a vacant O site with 2 N occupying 2 adjacent O sites, near the amorphous Al2O3/amorphous SiO2 interface (in the amorphous Al2O3, 1.2 Å away from interface 1) was studied in TASK (remark: one site in one model; shallow levels aren't counted; includes a wider rearrangement of the stack), where its stable charge state at the VBM of amorphous Al2O3 equals 1 e and its q at EF = E_CBM of amorphous Al2O3 equals -4 e.